According to r²SCAN with HSE06 band edges, vanadium (V, which isn't a vacancy) on Si's site in α-Si3N4 (space group P31c) (on the 6c site with 4 N neighbours at a mean 1.74 Å) (remark: less sure for a partly filled d or f shell; the host's gap may be too narrow; this method missed its lab check) has a (+1/0) defect level above the top of the valence band of 1.82 eV, a donor ionization energy (+1/0) of 4.31 eV, an acceptor ionization energy (0/−1) of 3.07 eV and a (0/−1) defect level below the bottom of the conduction band of 3.06 eV.

According to r²SCAN+rVV10, a freestanding (110)-oriented tetragonal Hf0.5Zr0.5O2 (P42/nmc) thin film with a thickness of 6 cation layers (indexed on a 3.6 × 3.6 × 5.2 Å cell, Hf and Zr in alternate planes, 2×1 cell, bare, held to its symmetry) (remark: not checked against measurements; keeps its phase only while its symmetry is held) has a mean cation–anion bond length in cation layer 1 (numbered from the surface, average of the two faces) of 2.078 Å, a mean cation–anion bond length in cation layer 2 (numbered from the surface, average of the two faces) of 2.146 Å and a mean cation–anion bond length in cation layer 3 (numbered from the surface, average of the two faces) of 2.149 Å.